When NF3/α-quartz SiO2(0001), geminal silanol density 9.7 nm⁻² (coverage 0.70 per nm², intact) is calculated with r²SCAN+rVV10, the E_def(surface) is 0.00 eV, the adsorbate deformation energy is 0.00 eV, the E_int between the deformed adsorbate and surface is -0.22 eV, the ΔEc,nl on adsorption (nonlocal dispersion term) is -0.14 eV, the ΔE_ZPE on adsorption is 0.01 eV and the maximum adsorbate vibrational wavenumber (harmonic approximation) is 1049 1/cm.